formula; symmetry; system; functional; remark; result
Ti2NbSn; Cmcm; interstitial Be; r2SCAN; -; "binding energy of an extra beryllium atom to the host lattice -2.39 eV; ΔV on adding one Be atom 13.0 Å³; change in total cell magnetisation on addition of one beryllium atom 0.00 Bohr magnetons"
trinickel boride; Pnma, #62; Be interstitial (Beᵢ); r2SCAN; with one B atom pushed out of its site, with the framework broken; binding energy of an extra beryllium atom to the host lattice -0.68 eV
CaLu2O4; Pnma; interstitial Be; r2SCAN; -; "binding energy of an extra beryllium atom to the host lattice -2.72 eV; ΔV on adding one Be atom -2.0 Å³; change in total cell magnetisation on addition of one beryllium atom 2 Bohr magnetons"
Pd7Au5; C2/m; interstitial Be; r2SCAN; -; "binding energy of an extra beryllium atom to the host lattice 0.64 eV; ΔV on adding one Be atom 10.6 Å³; change in total cell magnetisation on addition of one beryllium atom 0.00 Bohr magnetons"
MgCdO₂; R3̄m, #166; Be interstitial (Beᵢ); r2SCAN; may include the filling of a band; binding energy of an extra beryllium atom to the host lattice -1.44 eV
ScZr₃N; Pm3̄m, #221; Be interstitial (Beᵢ); r2SCAN; -; "binding energy of an extra beryllium atom to the host lattice -1.45 eV; ΔV on adding one Be atom 10.6 Å³; change in total cell magnetisation on addition of one beryllium atom 0.00 Bohr magnetons"
HfTiPd6; P63/mmc; interstitial Be; r2SCAN; -; "binding energy of an extra beryllium atom to the host lattice -1.18 eV; ΔV on adding one Be atom 11.9 Å³; change in total cell magnetisation on addition of one beryllium atom 0.00 Bohr magnetons"
Mn₃CoSi₄; R3, #146; Be interstitial (Beᵢ); r2SCAN; -; "binding energy of an extra beryllium atom to the host lattice -1.20 eV; ΔV on adding one Be atom 7.4 Å³; change in total cell magnetisation on addition of one beryllium atom -2.87 Bohr magnetons"